{"formula": "In3GaAl2Sb6", "sg": "Pmm2", "xc": "r2SCAN meta-GGA", "hole mass (harmonic mean over directions) [m_e]": 0.093, "shear modulus (Hill average) [GPa]": 27.15, "Young's modulus (Hill average) [GPa]": 68.76, "Poisson's ratio (Hill average)": 0.266, "Vickers hardness (empirical estimate) [GPa]": 4.100}
{"formula": "Zr3VO", "sg": "Pm-3m", "xc": "r2SCAN meta-GGA", "remark": "without LO-TO splitting", "highest zone-center phonon frequency [cm-1]": 524}
{"formula": "MoN2F4", "sg": "P-1, No. 2", "case": "-1.6% [100] uniaxial strain", "xc": "rMS-RPBEl", "largest spin moment on one atom [μB]": 1.740}
{"formula": "LaInS2", "sg": "R-3m, No. 166", "xc": "WC", "formation energy [eV/atom]": -1.55}
{"formula": "Mg2HfO4", "sg": "C2/m, No. 12", "case": "-0.75% biaxial strain parallel to (100)", "xc": "GGA-PBEsol", "calculated band gap [eV]": 3.79}
{"formula": "NaHf2N3", "sg": "P-3m1, No. 164", "case": "+1% biaxial strain parallel to (0001)", "xc": "BLYP", "energy relative to the unstrained cell [meV/atom]": 3.260, "mean in-plane stress, positive in tension [GPa]": 4.335}
{"formula": "CuHg2InSe4", "sg": "I-4", "xc": "HSE06 hybrid DFT", "calculated band gap [eV]": 0.30}
{"formula": "CuCrO2", "sg": "Cmcm, No. 63", "case": "under 6 GPa", "xc": "AM05+U", "net magnetic moment [μB/atom]": 0.00}